{"compound": "pristine Ru(0001)", "system": "reaction HfCp(NMe2)3 → C11H22HfN3* + H* (by C-H scission; HfCp(NMe2)3 = (cyclopentadienyl)tris(dimethylamido)hafnium) at a full inhibitor layer of pyridine (bound by pyridine → pyridine*; 2.5 per nm²), 1.57 nm² surface unit cell", "method": "r²SCAN+rVV10", "remark": "an unconfirmed saddle", "reacting C-H distance at the transition state [Å]": 2.09, "reacting H-Ru distance at the transition state [Å]": 1.71, "reacting C-Ru distance at the transition state [Å]": 3.79}